DFT results

We ran rev-vdW-DF2 on CH₂OH adsorbed on the Co/Si-terminated CoSi(100) surface and found that its minimum adsorbate–surface C–Si distance is 1.95 angstrom, its minimum adsorbate–surface O–Co distance is 2.08 angstrom, its C-H bond length of the adsorbed species is 1.10 angstrom, its C-O bond length of the adsorbed species is 1.48 angstrom and its O-H bond length of the adsorbed species is 0.98 angstrom.

We ran r²SCAN+rVV10 on a neutral Ga atom on Si's site in clean antimony-terminated silicon (001) surface, 2×1 (2.36 nm² supercell) (remark: this method missed its lab check; includes a rearrangement of the surface) and found that its E_seg(9→3), site below a dimer row, negative = favourable is 0.08 eV.

When the reaction Rh(C2H4)2Cp(g) + 18 H2O(g) → Rh(s) + 9 CO2(g) + 49/2 H2(g) is calculated with ωB97M-V with measured sublimation enthalpies (remark: this method missed its lab check), the Δ_rH(298 K) is 6.25 eV.

When the band of the O-H stretch of OH bonded to two Zn (the lower in wavenumber of 2 such; one mode per cell) on OH-terminated amorphous InGaZnO₄ (6.9 OH nm⁻²) (1.2 nm² surface cell) is calculated with rev-vdW-DF2 (remark: not checked against measurements; one small patch, and a learned potential made the glass), the IR intensity per cell from the dynamic dipole normal to the surface is 19 km/mol.

When Y–O bond cleavage in Y(OH)F(H₂O)-OY(OH)₂(H₂O) (a cluster model of Y₂O₃) by HF in aqueous solution (extra explicit waters: 3, etchant: 1 M, path: new group binds to the metal first) is calculated with ωB97M-V/SMD//B3LYP-D4 (remark: this method missed its lab check; another path, with a much lower barrier, may be taken instead; the metal has fewer neighbors than in many solids, so may react far more easily than its film; the metal may hold too few waters; ωB97M-V's barriers on metals are below measured ones; forms with a further bridge, which can be much lower, were left out), the activation free energy at 25 °C (largest rise from the reactants or any earlier minimum) is 44.7 kJ mol⁻¹ and the lg(k/s⁻¹) per bond from Eyring theory at 25 °C and c(etchant) = 1 mol/L is 5.0.

When interstitial H in 4H-SiC (space group P63mc) (4H polytype, charge +1, no free-carrier scattering, averaged over directions) is calculated with r²SCAN + T-matrix and Boltzmann transport (remark: this method missed its lab check on dopants that give free carriers; the defect's scattering is probably a little low; rough, as an atom is too loosely held to be harmonic), the κ_lat(300 K) at a defect concentration of 1×10¹⁷ cm⁻³ is 426 W/m-K, the lattice component of the thermal conductivity at 300 K with 1 × 10¹⁸ defects per cm³ is 411 W/m-K, the κ_ph (T = 300 K, n_def = 1 × 10¹⁹ cm⁻³) is 356 W/m-K, the phonon thermal conductivity at 300 K and a defect density of 1 × 10²⁰ cm⁻³ is 237 W/m-K and the κ_L at 300 K with 1 × 10²¹ defects/cm³ is 108 W/m-K.

We ran LAK + Boltzmann transport with a constant mean free path on ZrTi₂H₄ (space group Fd-3m) (r²SCAN geometry) (remark: the same calculation in r2SCAN missed its lab check; its Fermi surface is small, so slight doping could change this greatly) and found that its low-field Hall coefficient R_0 at T = 295 K is 86.0 ×10⁻¹⁰ m³/C.

We ran PBE0-D3(BJ)/SMD//B3LYP-D4 on acidic Si–N hydrolysis (cluster: Si(NH₂)₃-N(CH₃)SiH₃, model for: SiCN, etchant: aq. H₃O⁺) (1 M etchant, 3 more waters treated explicitly, associative channel, distinct from the lowest-lying path found) (remark: this method missed its lab check; ωB97M-V's Si-N barriers are far below those from measured etch rates) and found that its activation free energy at 25 °C (largest rise from the reactants or any earlier minimum) is 64.0 kJ mol⁻¹.